Calculations on Al(110) + 13.3 I/nm² (adsorbed on the bare surface) (periodic surface cell, 0.90 nm² in area) with r2SCAN+rVV10 (remark: a rebuilt layer, which a real surface needn't reach; from a provisional projection) yield an ICOHP_avg before modification (unbroken backbonds to Al neighbors, lifted surface Al coordinated to 3 added I) of -2.68 eV and a mean ICOHP of unbroken backbonds to Al after surface modification (lifted surface Al bound to 3 of the added I atoms) of -4.67 eV.